DFT results

Crystal; Space group; Theory; Elastic constant C11 [GPa]; Elastic constant C12 [GPa]; Elastic constant C13 [GPa]; Elastic constant C22 [GPa]; Elastic constant C23 [GPa]; Elastic constant C33 [GPa]
monoclinic C15H13NO; No. 9; r2SCAN+rVV10; 27.5; 5.8; 9.9; 25.6; 10.8; 14.7